First-principles data

## C10H9BrClNO2 (P2_1, no. 4), under an applied pressure of 4 GPa
HSE06+D3 results
calculated lowest direct bandgap: 4.739 eV
harmonic mean of the directional hole effective masses: 2.785 m₀